First-principles data

Q: What does PBEsol give for MgIn2Se4 (magnesium indium selenide) in P-42m?
A: The formation energy is -0.7 eV per atom.

Q: What does MACE-MPA-0 (machine-learned potential) give for AlSc3C in P63/mmc?
A: The formation energy is -0.5 eV per atom.

Task: estimate the PET-OMat-S (machine-learned potential) result for alpha-ZrCr2.
Answer: formation energy 0.0 eV per atom

Task: estimate the PET-MAD-S 1.6 (machine-learned potential) result for Al4Zn3La2Mg in P-4m2.
Answer: formation energy -0.4 eV per atom

Task: estimate the r2SCAN result for GaNi2Mo in P4/mmm.
Answer: formation energy -0.2 eV per atom

Task: estimate the PBEsol result for InScTe2 in P63/mmc.
Answer: formation energy -0.8 eV per atom

Task: estimate the r2SCAN result for GaInPAs in R3m.
Answer: formation energy -0.4 eV per atom

Task: estimate the rVV10 result for Sc3AsSe3Te3 in R3m.
Answer: formation energy -1.1 eV per atom

Q: What does WC give for AuAgCs6O2 in P-6m2 (remark: doubtful: it includes the strain energy of another functional's geometry)?
A: The formation energy is -0.7 eV per atom.

Q: What does LDA give for GaInCaTe4 in I-4 (remark: doubtful: it includes the strain energy of another functional's geometry)?
A: The formation energy is -0.6 eV per atom.

Q: What does vdW-DF2 give for ZrSnS3Te in P3m1?
A: The formation energy is -0.9 eV per atom.

Q: What does r2SCAN+SOC give for In3AlP2Sb2 in Pmm2 (remark: doubtful: it includes the strain energy of another functional's geometry)?
A: The formation energy is -0.3 eV per atom.